Simulation summary

Within GGA-PBE, Ta₂ZrCN₂ (Pm) is found to have a volume of 12.4 Å³ per atom.

bismuth chromium nickel oxide (Bi₂CrNiO₆) (C2/c) was studied in PBE+U, where its largest spin moment on one atom equals 2.280 μB.

HfTiV2O8 (P2) (-0.8% biaxial strain in the (001) plane) was studied in GGA-PBE, where its volume equals 11.9 Å³ per atom.

Within GGA-PBE, Hf₂Ti₃SiCN₃ (Imm2) (under 6 GPa) is found to have a volume of 12.4 Å³ per atom.

Within GGA-PBEsol, Li2Ag3 (I4/mmm) (+2.4% biaxial strain in the (001) plane, other dimensions held) (remark: doubtful: the k-mesh, or the interpolation on it, may be too coarse) is found to have a density of states within about 0.2 eV of the Fermi level of 0.286 states/eV per atom.

Within PBE+D3(BJ), WSeTe (P-6m2) (+1.5% biaxial strain in the (0001) plane) is found to have an energy relative to the unstrained cell of 5.760 meV/atom and a mean in-plane stress, positive in tension of 2.761 GPa.

intermetallic La₂AgZn (P4/mmm) was studied in BLYP, where its density of states within about 0.2 eV of the Fermi level equals 1.108 states/eV per atom and its mean Fermi velocity equals 2.935 10⁵ m/s.

Sc6InN7 (Immm) (-4.5% uniaxial strain along [010]) was studied in GGA-PBE (remark: doubtful), where its energy relative to the unstrained cell equals 27.04 meV/atom.

Within GGA-PBEsol, CaCl2-type calcium bromide (Pnnm) (remark: without LO-TO splitting) is found to have a highest zone-center phonon frequency of 211 cm⁻¹.

tantalum vanadium molybdenum oxide (TaVMoO₈) (Cm) (uniaxial [001] strain of -2%) was studied in r²SCAN, where its volume equals 13.2 Å³ per atom.

BaCaTi2O6 (P4/mmm) (+1.5% biaxial strain in the (001) plane, other dimensions held) was studied in GGA-PBE, where its mean electron effective mass equals 0.57 electron masses.

intermetallic CoPtAl₂ (P4/mmm) (ε_biax = +1% in the (001) plane) was studied in r²SCAN, where its net magnetic moment equals 0.21 μB per atom.

intermetallic LiMg₂Pt (Fm3̄m) (ε_biax = -1% in the (111) plane) was studied in PET-OMAD-S (machine-learned potential) (remark: without LO-TO splitting), where its highest zone-center phonon frequency equals 370 cm⁻¹.

Within GGA-PBEsol, ZrO2 (P21/c) (on the lattice of TiO2) is found to have a mean electron effective mass of 0.90 electron masses.

SrRu2PbO6 (P4/mmm) (at 2 GPa) was studied in LDA (VWN), where its calculated band gap equals 0.00 eV.

Within HSE06@PBE, an atomically thin sheet of WSSe (remark: doubtful) is found to have an electron affinity of 3.60 eV.